Computed values

AuTlS [Pmma] | r²SCAN+rVV10 | NN Au–S separation 2.32 Å | NN Tl–S separation 3.06 Å
Ga₂GeO₅ [Pnnm] | r²SCAN | stiffness coefficient c11 168 GPa | stiffness coefficient c12 83.9 GPa | stiffness coefficient c13 96.3 GPa | stiffness coefficient c22 211 GPa | stiffness coefficient c23 98.4 GPa | stiffness coefficient c33 289 GPa